Compound & System & Method & Remark & Electron Schottky barrier height with polarization pointing away from the interface [eV] & Electron Schottky barrier height with polarization pointing toward the interface [eV] & φ$_{Bp}$ at the interface where P points from the electrode into the film [eV] & p-type SBH (polarization into the interface) [eV] \\
\hline
a shorted capacitor of tetragonal (P4mm) PbTiO3 (001) between Au(001) electrodes & 17 cation planes thick, ending in TiO2, fcc Au strained to fit the film, abrupt single-domain model & r²SCAN+rVV10 & the same calculation in HSE06 missed its lab check; the electrode is strained by up to 5.7%; sensitive to the k-mesh; a band edge is near the Fermi level in r2SCAN+rVV10, so carriers may spill into the film & 1.17 & 0.27 & 0.83 & 1.73 \\
ferroelectric Pca2_1 HfO$_{2}$(111) film sandwiched between Ru(0001) electrodes under short-circuit conditions & 6 cation planes thick, hcp Ru strained to fit the film, abrupt single-domain model, polarization counted from cubic fluorite, with 1/2 O removed for each outermost cation at its top interface, polarized toward the top interface & PBEsol with a finer k-mesh on r²SCAN+rVV10 geometries & the same calculation in HSE06 missed its lab check & 1.73 & 1.58 & 2.62 & 2.77 \\
polar Pca2_1 Hf$_{0.5}$Zr$_{0.5}$O$_{2}$(001) slab between the N faces of two ZrN(111) electrodes shorted together & NaCl-type ZrN strained onto a cation-ordered film of 8 cation planes, sharp-interface monodomain model, polarization relative to the cubic CaF₂-type structure & TASK on r²SCAN+rVV10 geometries & the same calculation in HSE06 missed its lab check; the electrode is strained by up to 6.7%; an electrode reconstructed & 0.86 & 1.37 & 4.50 & 4.00 \\
a shorted capacitor of polar (Pca21) Hf0.5Zr0.5O2 (001) between O-ended RuO2(100) electrodes & 8 cation planes thick, ordered alloy, rutile RuO2 strained to fit the film, abrupt single-domain model, polarization counted from cubic fluorite, with 1/2 O removed and 1/2 N added for each outermost cation at its top interface, polarized away from the top interface & spin-polarized r²SCAN+rVV10 on geometries relaxed without spin & the same calculation in HSE06 missed its lab check; an electrode reconstructed; sensitive to spin & 2.89 & 1.82 & 1.70 & 2.77 \\
parallel-plate capacitor of wurtzite-type Al$_{0.67}$Sc$_{0.33}$N(0001) with both Pt(111) plates grounded & 8-cation-plane film, zigzag-chain ordered alloy, fcc Pt electrodes strained in-plane to match the film, sharp interfaces, single domain, Ta monolayer in place of the interfacial Pt plane of the top electrode, P directed toward the top interface & RPBE on r²SCAN+rVV10 geometries & the same calculation in HSE06 missed its lab check; an electrode reconstructed & 1.66 & 1.63 & 1.29 & 1.32 \\